The (101) surface of NdCo₂As₂ (I4/mmm) (7.4 Å film) was studied in PBEsol+DMFT, where its largest persistent d-electron local moment in the paramagnet equals 0.264 μB, its largest instantaneous d-shell moment m_inst equals 1.421 μB and its mass enhancement m*/m equals 1.353.
Within HSE06, Mg₂MnI₄Br₂ (C2/m) (remark: doubtful: it includes the strain energy of another functional's geometry) is found to have a ΔE_mix vs. P-31m Mg₂MnI₆ and P-31m Mg₂MnBr₆ of 5.158 meV per atom.
Tungsten at the vanadium position (W_{V}) in K₃VO₈ (I-42m) (1 in 4) was studied in N12, where its net magnetic moment of the simulation cell (spin only) equals 1 μB and its largest atomic spin magnetic moment equals 0.442 μB.
Silver at the copper position (Ag_{Cu}) (4-fold site) in Ca₂MgCu₃As₄ (C222) (1 in 9) was studied in LDA, where its density of states within about 0.4 eV of the Fermi energy equals 0.148 states/eV per atom.
Within r²SCAN, a neutral lithium interstitial (Liᵢ) in BaScP₂O₈ (P-3m1) (36-atom cell) is found to have a largest displacement of a host atom of 0.442 Å.
Hf6MnP2 (P-62m) was studied in r²SCAN, where its density of states within about 0.4 eV of the Fermi energy equals 0.640 states/eV per atom, its spin polarization near EF equals 0.07 % and its largest atomic spin magnetic moment equals 1.853 μB.
The neutral arsenic vacancy (V_{As}) (8-fold site) in RbBe₄As₃ (P4/mmm) (64-atom cell) was studied in r²SCAN, where its theoretical largest energy gap near the Fermi level equals 0.748 eV and its theoretical highest occupied to lowest unoccupied eigenvalue gap equals 0.000 eV.
Rb4NaAgLi2Te4 (I-42m) was studied in PET-MAD-S 1.6 (machine-learned potential), where its K0 equals 21 GPa.
Within PET-MAD-S 1.6 (machine-learned potential), Si substituting for In in Ti3InN (C2/m) (1 in 6) is found to have an energy of substitution of -0.71 eV.
The (10-10) surface of Mg₃IrCu₂ (P-3m1) (11.4 Å film) was studied in WC, where its theoretical Eg equals 0.00 eV.
The neutral ruthenium vacancy (V_{Ru}) in RuIn₂ (P4/mmm) (24-atom cell, In-rich) was studied in MACE-MPA-0 (machine-learned potential), where its E_f equals 0.14 eV.
Zr₃NbS₈ (R-3m) was studied in r²SCAN (remark: doubtful: it includes the strain energy of another functional's geometry), where its heat of formation equals -1.62 eV atom⁻¹.
Within PBEsol, the (11-20) surface of SrMgNiGa (R3m) (4.2 Å film) is found to have a workfunction of 3.30 eV.
Within TASK, a (11-20) film of KScSe2 (about 14 Å thick (on the ordered crystal's own axes), with Cs for the outermost K) is found to have a theoretical Eg of 2.31 eV.
Within MACE-MPA-0 (machine-learned potential), bismuth at the antimony position (Bi_{Sb}) in CdInSbTe (R3m) (1 in 7) is found to have an energy of substitution of 0.28 eV.
Within HISS, the neutral yttrium vacancy (V_{Y}) (site 2 of 3) in Y₅RhAu₄ (P4/mmm) (40-atom cell) is found to have a density of states within about 0.4 eV of the Fermi energy of 0.505 states/eV per atom.